Simulation summary

According to r2SCAN, SnSr2Ba3S6 [C2] (remark: doubtful) has a directionally averaged hole effective mass (harmonic mean) of 1.358 m_0. According to r2SCAN-L, Ca5As4P4 [C2/m] has a directionally averaged hole effective mass (harmonic mean) of 0.651 m_0. At the HSE06 level, Mo4S2Te3Se3 [Pm] shows a directionally averaged hole effective mass (harmonic mean) of 1.031 m_0. According to LDA, Lu2SiGeO7 [Cm] has a directionally averaged hole effective mass (harmonic mean) of 2.794 m_0. According to r2SCAN+D3(BJ), an ultrathin sheet of AlCdCl4 [P-1] (2-layer slab) (remark: doubtful) has a directionally averaged hole effective mass (harmonic mean) of 3.996 m_0. According to r2SCAN, InAl2GaP3Sb [Pm] has a directionally averaged hole effective mass (harmonic mean) of 0.232 m_0, a VRH shear modulus G of 40.85 GPa, an aggregate Young's modulus Y (VRH) of 103.1 GPa, a ΔH_mix relative to InGa3P3Sb (Pm) and InAl3P3Sb (Pm) of 1.744 meV/atom, a νH of 0.262 and a Vickers hardness (empirical model) of 6.168 GPa. At the r2SCAN+D3(BJ) level, Al2SrBa2As4 [C2/m] shows a directionally averaged hole effective mass (harmonic mean) of 0.594 m_0. At the rVV10 level, an ultrathin sheet of Ge2SnF8 [C2/m] (1 monolayer) shows a directionally averaged hole effective mass (harmonic mean) of 2.389 m_0. At the r2SCAN+SOC level, Cs2Cd2SnTe4 [C2/m] shows a directionally averaged hole effective mass (harmonic mean) of 0.895 m_0. According to HSE06, Rb2Li2ZnCdSe4 [C222] has a directionally averaged hole effective mass (harmonic mean) of 0.668 m_0 and a ΔH_mix relative to RbLiZnSe2 (I-4m2) and RbLiCdSe2 (I-4m2) of -2.944 meV/atom. At the PBEsol level, Hg2CdZn3O6 [Cm] (remark: doubtful: the gap is so narrow that the bands may be inverted) shows a directionally averaged hole effective mass (harmonic mean) of 1.143 m_0. According to vdW-DF-C09, ordered Sr0.5Ca0.5S [I4_1/amd] has a directionally averaged hole effective mass (harmonic mean) of 0.484 m_0.